Calculations on the point defect Hf$_{\mathrm{Ta}}$ in Li$_{2}$TaSbO$_{6}$ (space group R3, rhombohedral) (substituted fraction x = 1/4) with PBEsol yield a M$_{tot}$ per cell of 0.997 μ_B and a highest spin magnetic moment among all atomic sites of 0.075 μ_B. With TASK, we obtain for the neutral point defect P$_{\mathrm{Ga}}$ (site 3 of 6) in Ga$_{3}$PAs$_{2}$ (space group P3m1, trigonal) (36-site supercell) a M$_{tot}$ per cell of 0.000 μ_B and a highest spin magnetic moment among all atomic sites of 0.000 μ_B.